Calculated properties

According to HSE06, a Hf atom (bonded to 7 O at 1.96 to 2.69 Å; 2.3 Å from the defect's centre; 2.0 Å into the amorphous HfO2 from the interface at the Ga face (0001) of GaN) at an O vacancy (charge +2; 2.5 Å into the amorphous HfO2 from the interface at the Ga face (0001) of GaN) in a stack of HfO2 on GaN(0001) (remark: one small model of the interface) has a ground-state IAO charge of Hf of 1.59 e.